Calculated properties

compound & space group & case & method & remark & result \\
\hline
Li2HgSiTe4 & I-42m & - & r2SCAN & without LO-TO splitting & top zone-centre optical mode 374 cm⁻¹ \\
tetragonal MgNa$_2$SnS$_4$ & No. 82 & - & PET-OMat-S (machine-learned potential) & - & elastic tensor component C$_{44}$ 16.03 GPa; maximum zone-centre vibrational frequency of the computational cell 339.3 cm⁻¹; Voigt-Reuss-Hill Poisson ratio ν$_{VRH}$ 0.355; aggregate compressional wave velocity V$_P$ 4.063 km/s; v$_t$ (polycrystal) 1.927 km/s; Θ$_D$ (elastic) 216.0 K \\
rhombohedral Hf$_2$TiN$_2$ & No. 166 & +1.12% [0001]/[1$\bar{1}$00] shear strain & PBEsol & without LO-TO splitting & top zone-centre optical mode 515 cm⁻¹ \\
trigonal Pd$_2$Cd$_3$ & No. 164 & - & MS-B86bl & - & calculated energy band gap 0.00 eV \\
HfMoZrCN2 & Cmcm & at 16 GPa & rSCAN & - & density of states within about 0.4 eV of the Fermi energy 0.499 states/eV per atom \\
rhombohedral FrBiBr$_6$ & No. 148 & - & PBEsol & - & formation energy per atom -0.84 eV per atom \\
Zr2CuAs4 & P-4m2 & +1.5% biaxial strain in the (001) plane & r2SCAN & - & volume per atom 18.7 Å^3/atom \\
tetragonal AlB$_4$N$_5$ & No. 119 & - & r2SCAN & - & electron effective mass 0.49 m0 \\
Ba4N2FBr & R-3m & - & r2SCAN & doubtful & static ε$_r$ 70.3 \\
hexagonal VTaCN & No. 187 & - & MACE-MPA-0 (machine-learned potential) & - & formation energy per atom -0.63 eV per atom \\
orthorhombic YAgSSe & No. 35 & +2.25% strain along [010], no Poisson relaxation & PBEsol & - & lowest zone-centre optic mode frequency (negative when imaginary) 39.43 cm⁻¹ \\
rhombohedral Be$_3$ZnS$_2$Se$_2$ & No. 160 & (0001) plane strained biaxially by -1.5% & HSE06 & - & calculated minimum vertical band gap 3.666 eV \\
monoclinic MgHg$_3$RhNi & No. 12 & - & PBEsol & - & density of states within about 0.2 eV of the Fermi energy 0.435 states/eV per atom \\
La3YO6 & P3m1 & - & r2SCAN & - & unit-cell edge length a 3.871 Å; unit-cell parameter c 12.11 Å; calculated density 6.355 g/cc; average nearest-neighbor distance 2.377 Å \\
trigonal ordered Al$_{0.125}$Ga$_{0.875}$N & No. 156 & - & TM & doubtful: it includes the strain energy of another functional's geometry & mixing enthalpy with respect to P63mc AlN and P63mc GaN 0.723 meV per atom \\
cubic TaRuP & No. 216 & - & SCAN+rVV10 & - & formation energy per atom -0.63 eV per atom \\